Calculated properties

According to ωB97X-D3(BJ), gaseous MnBr(CO)5 (name: bromopentacarbonylmanganese) has a distance between Mn and Br of 2.485 Å, a shortest central atom–ligand distance d(Mn–C) of 1.821 Å, a longest Mn–C distance from the central atom to a ligand of 1.883 Å, a smallest angle subtended at manganese by its bromine and carbon neighbours of 86 degrees, a largest Br–Mn–C bond angle of 180 degrees and a smallest C–Mn–C bond angle of 90 degrees.